Compound, Case, Method, Remark, Result
Ge vacancy close to the interface of a Si0.5Ge0.5 epilayer pseudomorphically strained to Si(001), "in Si0.5Ge0.5, 2.1 Å from interface 1, bonded to 4 Si atoms", TASK, one site in one model; a nearby site is lower; a lower state of another sort isn't counted; not converged with the cell's size; the same calculation in HSE06 missed its lab check, (-1/-2) charge transition level above the VBM of Si0.5Ge0.5 0.17 eV
"near-interface Si vacancy, SiO2 on relaxed (001) Si0.5Ge0.5", "1.8 Å into the Si0.5Ge0.5 from interface 2, at a site bonded to 1 Ge + 1 O + 2 Si", r2SCAN, one site in one model; one charge is only metastable; the defect moves or rebonds away from this site; includes a wider rearrangement of the stack; not converged with the cell's size; the same calculation in HSE06 missed its lab check, (+1/0) charge transition level above the VBM of Si0.5Ge0.5 -0.28 eV